{"compound": "orthorhombic lutetium magnesium cobalt boride LuMgCo2B8", "space_group": "Amm2", "method": "r2SCAN", "heat of formation [eV/atom]": -0.42}
{"compound": "BaLa3O2", "space_group": "R-3m", "method": "r2SCAN", "magnetic moment [Bohr magnetons per atom]": 0.00}
{"compound": "rhombohedral Th6SiP7", "space_group": "R3", "method": "r2SCAN, from the optical spectrum", "conduction-electron plasma energy [eV]": 1.73}
{"compound": "orthorhombic Sr-Pd-Ag compound SrPd2Ag3", "space_group": "Cmmm", "method": "r2SCAN", "magnetic moment [Bohr magnetons per atom]": 0.00}
{"compound": "monoclinic KPt3(CN)7", "space_group": "C2", "method": "HSE06", "calculated bandgap [eV]": 4.37}
{"compound": "orthorhombic Tl2IBr", "space_group": "Pmma", "method": "rev-vdW-DF2", "magnetic moment [Bohr magnetons per atom]": 0.00}
{"compound": "cubic mercury aluminum oxide HgAl2O4", "space_group": "Fd-3m", "method": "r2SCAN+rVV10", "m_e* [m_0]": 0.27}
{"compound": "orthorhombic neodymium titanium sulfide Nd2TiS5", "space_group": "Pbam", "method": "HSE06", "remark": "4f levels left out", "calculated minimum direct energy gap [eV]": 0.35}
{"compound": "CaSn(BO3)2", "space_group": "R-3", "method": "HSE06", "calculated minimum direct energy gap [eV]": 6.29, "ρ [g/cm^3]": 4.15, "decomposition energy (negative if stable) [meV atom⁻¹]": -13, "measured": "density 4.2 g/cm³ (nordenskiöldine, dolomite type, natural mineral)"}
{"compound": "hexagonal Y-Cu-Zn compound YCu4Zn", "space_group": "P-6m2", "method": "PBE", "heat of formation [eV/atom]": -0.22}
{"compound": "cubic potassium strontium gallium hydride KSrGaH6", "space_group": "F-43m", "method": "r2SCAN+rVV10", "heat of formation [eV/atom]": -0.31}
{"compound": "hexagonal niobium aluminum boride NbAl2B6", "space_group": "P6/mmm", "method": "phonons alone in r2SCAN, at 300 K", "r2SCAN electron mean free path at 300 K [nm]": 21.9}
{"compound": "rhombohedral Sn2SeI2", "space_group": "R-3m", "method": "r2SCAN+rVV10", "static k value": 94.3}
{"compound": "hexagonal Rh6PbSbAs3", "space_group": "P-6m2", "method": "r2SCAN", "magnetic moment [Bohr magnetons per atom]": 0.00}
{"compound": "tetragonal LaCo2SiB", "space_group": "I4mm", "method": "r2SCAN", "ρ [g/cm^3]": 6.61, "atomization energy per atom [eV/atom]": 5.34, "N(E_F) [per eV per atom]": 0.482}
{"compound": "claudetite II (arsenic(III) oxide)", "method": "HSE06+D3, of the electrons alone, at long wavelengths", "optical birefringence": 0.171, "refractive index n": 1.871, "measured": "size of the birefringence 0.14 (claudetite, greatest minus least index), refractive index 1.92 (claudetite)"}